zirconium disilicide (No. 63), vacancy-mediated Be diffusion, on Si's site, paired with a vacancy of Si, axes c < a < b by r2SCAN => q$_{Bader}$(Be) at the transition state 1.11 e, μ(Be) at the transition state 0 μ_B, V$_{rel}$ (saddle point) -3.8 Å³, shortest Be-Si interatomic distance at the saddle point 2.21 Å, shortest Be-Zr interatomic distance at the saddle point 2.66 Å
iridium monosilicide (No. 62), vacancy-mediated Be diffusion, on Si's site, paired with a vacancy of Si, axes b < a < c by r2SCAN => Q$_{Bader}$(Be), lowest-energy state 1.60 e, Be magnetic moment in the lowest-energy configuration 0 μ_B, defect relaxation volume in the ground state -8.5 Å³, nearest beryllium-iridium separation in the lowest-energy state 2.38 Å, nearest beryllium-silicon separation in the lowest-energy state 2.63 Å
zirconium mononitride (No. 225), Be in an interstitial position by r2SCAN => Be Bader charge 1.65 e, atomic magnetic moment of beryllium 0 μ_B, relaxation volume ΔV$_{rel}$ 7.7 Å³, nearest Be–N separation 1.78 Å, nearest Be–Zr separation 2.27 Å
CuAu-I ordered GaInAs$_2$ (No. 115), complex of H in an interstitial position and Be at the Ga position, In and Ga in alternate (001) planes (the real alloy is mostly random), charge 0, atom: Be with 3 As at 2.22 to 2.25 Å, part of the defect by r2SCAN => ground-state Bader charge of Be 1.55 e
ruthenium monosilicide (No. 221), vacancy-mediated Be diffusion, on Ru's site, paired with a vacancy of Ru by r2SCAN => q$_{Bader}$(Be) at the transition state 1.53 e, μ(Be) at the transition state 0 μ_B, V$_{rel}$ (saddle point) 0.2 Å³, shortest Be-Si interatomic distance at the saddle point 2.20 Å, shortest Be-Ru interatomic distance at the saddle point 2.51 Å
molybdenum monocarbide (No. 187), Be in an interstitial position by r2SCAN => Be Bader charge 1.46 e, atomic magnetic moment of beryllium 0 μ_B, relaxation volume ΔV$_{rel}$ 5.9 Å³, nearest Be–C separation 1.71 Å